Calculated properties

Ca2Ni3 (space group P4332) by r2SCAN => formation energy 0.12 eV per atom
MnFe6Ga (space group P-6m2) by r2SCAN => volume 12.1 Å³ per atom